Compound, Symmetry, Case, Functional, Remark, Result
the reaction SiH4* → SiH3* + H* on Mo(110) precovered with 3.6 Br per nm², -, 1.12 nm² cell, RPBE//rev-vdW-DF2, an adsorbed state may be short-lived; it may split as it lands, activation energy from the adsorbed reactant 0.06 eV
reaction C2H6* → 2 CH3* on N-terminated ε-TaN(10-11), -, -, harmonic transition-state theory on RPBE//rev-vdW-DF2, -, "200 °C forward rate constant, log10(k/s⁻¹) -8.0; 300 °C forward rate constant, log10(k/s⁻¹) -4.4; 400 °C forward rate constant, log10(k/s⁻¹) -1.9; log10 of the site-normalized backward rate constant in s⁻¹ at unit coverages, 300 °C -12.4; log10 of the reactive sticking probability at 300 °C -19.9"
dissociative electron capture by gaseous RuH2Cl to give RuH2⁻ and atomic chlorine, -, -, CCSD(T)//ωB97X-D3(BJ), "not checked against measurements; a species has a lower, rearranged form", thermochemical threshold at 0 K 2.33 eV
RuAl, Pm-3m, "free-standing 1.52 nm diameter [110] nanowire, 58 atoms per repeat, as Al29Ru29", r2SCAN, "magnetic here, unlike the bulk, perhaps spuriously; functionals differ widely on its moments", highest atom-resolved magnetic moment 1.57 μB; lowest site magnetic moment (largest moment taken as positive) -0.40 μB; net total of the atom-resolved magnetic moments (58-atom cell) 5.90 μB
Ti2AlC MAX phase, P63/mmc, -, LAK, not checked against measurements, "ρλ along the a axis at constant λ 12.3 ×10⁻¹⁶ Ω m²; product of bulk resistivity and electron mean free path for current along c, with constant mean free path 49.1 ×10⁻¹⁶ Ω m²; directionally averaged resistivity–mean free path product, constant-λ approximation 16.4 ×10⁻¹⁶ Ω m²"
zinc-blende GaAs, -, "vacancy–oxygen complex (VGa–OAs), charge -1, spin 1/2, about Cs symmetry, nucleus: As with 4 Ga at 2.45 to 2.50 Å, 4.17 Å from the atom with the most spin, mean of 2 alike", r²SCAN on HSE06 geometries, -, quadrupole coupling constant e²qQ/h of ⁷⁵As 14.9 MHz; ∫(ρ↑ − ρ↓) dV over the atom's Voronoi cell 0.039 electrons
monoclinic HfO2, P21/c, "Br on O's site, on the O site with 3 Hf neighbours at a mean 2.08 Å, net spin 0 μB at charge +1 and 1 μB at charge 0", r²SCAN + one-dimensional multiphonon theory with HSE06 coupling, "from an extrapolated curve; near or past the s-wave limit, so it only shows fast capture; such values missed their lab check badly, and real capture can be far faster", "direct nonradiative multiphonon electron capture cross section at T = 300 K, initial charge state +1 1.1e-13 cm²"
Si(100)-(2×1) surface made up of H–Si–Si–NH2 dimers with all NH2 groups on one side of the row, -, "band of the Si-N stretch of NH2 bonded to Hf and Si (one mode per cell) at the reacting site after the step N-H* + HfCl4 → N-HfCl3* + HCl, 1.2 nm² cell", PBEsol, not checked against measurements; the product may have lower forms, IR intensity per cell from the dynamic dipole normal to the surface 14 km/mol
phosphorus atom replacing selenium in a free-standing 1T-ZrSe2 monolayer, -, -, rev-vdW-DF2, such values missed their lab check, trap level Et − Ev (+1/−1) -0.15 eV; trap depth Ec − Et (+1/−1) 0.61 eV; (+1/-1) charge transition level relative to the vacuum level -5.91 eV
gaseous Ru(CO)3(thf)⁺, -, cation of: tricarbonyl(tetrahydrofuran)ruthenium, ωB97M-V//ωB97X-D3(BJ), -, lowest-energy spin multiplicity 2
polar dissociation of an isolated GaCl2(PH3) molecule to GaCl2⁻ and PH3⁺ by electron impact, -, -, PBE0-D3(BJ)//ωB97X-D3(BJ), not checked against measurements, thermochemical threshold at 0 K 7.25 eV
L10 ZnPt, "P4/mmm, tetragonal", -, PBEsol + Boltzmann transport, the same calculation in r2SCAN missed its lab check, "ρph along the a axis at 673 K 8.23 μΩ cm; c-axis phonon-limited resistivity at 673 K 5.45 μΩ cm; ρph,avg at 673 K (average over directions) 7.04 μΩ cm"
"Pca2₁ HfO2 with 3.12% Ca on cation sites, compensated by vacancies on 1.56% of O sites", -, "(111) film at -1% biaxial strain, one quasi-random Hf31CaO63 cell, uniform polarization reversal with the polar and spacer layers swapping roles", r²SCAN+rVV10, the band's highest image may be no saddle, V‡ per cation site 33.17 Å³; calculated energy band gap (at the transition state) 4.4 eV
the reaction Ru(CH2CHCH2)2(cod)* + O* → Ru(CH2CHCH2)2* + cyclo[CH(O)CH2CH2CHCHCH2CH2CH]* on Ru(0001), -, "cod: 1,5-cyclooctadiene", harmonic transition-state theory on rev-vdW-DF2, "this method missed its lab check on barriers; only an estimate, as no saddle converged", "log₁₀(k1/s⁻¹), forward step, per site with θ = 1 for each adsorbed reactant, T = 200 °C -6.0; log₁₀(k1/s⁻¹), forward step, per site with θ = 1 for each adsorbed reactant, T = 300 °C -2.3; log₁₀(k1/s⁻¹), forward step, per site with θ = 1 for each adsorbed reactant, T = 400 °C 0.4; log10 of the site-normalized backward rate constant in s⁻¹ at unit coverages, 300 °C -17.3"
gaseous ZnEt(NMe2)⁺, -, "doublet, cation of: (dimethylamido)(ethyl)zinc", ωB97X-D3(BJ), a structure keeps a stray imaginary mode, Hirshfeld charge q(Zn) 0.62 e; q_Hirshfeld(Et) -0.06 e; Hirshfeld charge of the dimethylamido group 0.44 e; Hirshfeld spin population on the Zn atom 0.04; ethyl ligand spin population from Hirshfeld analysis -0.01; spin population (Hirshfeld) on N(CH3)2 0.97
electron-impact dissociative attachment of GeCl(NH2) gas forming Ge(NH2) and Cl⁻, -, -, PBE0-D3(BJ)//ωB97X-D3(BJ), not checked against measurements, thermochemical threshold at 0 K 0.65 eV